With revTPSS, we obtain for Ni2Pt2GeSi3 (space group Pm) (remark: doubtful: it includes the strain energy of another functional's geometry) an energy of mixing from Pt4GeSi3 and Ni4GeSi3 in the Pm structure of 20.92 meV/atom.
Calculations on Pt<sub>3</sub>NiGeSi<sub>3</sub> (space group No. 6) with RPBE (remark: doubtful: it includes the strain energy of another functional's geometry) yield an energy of mixing from Pt4GeSi3 and Ni4GeSi3 in the Pm structure of 5.225 meV/atom.